DFT results

When LiPtZnSb [F-43m] is calculated with r2SCAN, the computed VBM–CBM gap is 0.00 eV.